CuZnS2 [P-4m2] was studied in r2SCAN, where its E_f equals -0.60 eV atom⁻¹. ScPt (B2) at platinum richness 0.9 was studied in VASP (PBEsol), where its {100} area fraction equals 0.00613 %, its area fraction of the dominant facets equals 98.8 % and its avg. workfunction equals 3.70 eV. Within r2SCAN+rVV10, the (0001) surface of SnS2 [R-3m] is found to have an EA (semi-local DFT) of 5.28 eV and a semilocal ionization energy of 6.85 eV. As measured, SnS2 (P-3m1) has an electron affinity of 4.2 eV and an ionisation energy of 6.44 eV (single crystal, 300 K, slight surface contamination, possible band bending, XPS). Within r2SCAN, Ga15AlO16(OH)16 [Pm] is found to have a volume per atom of 8.2 Å³/atom.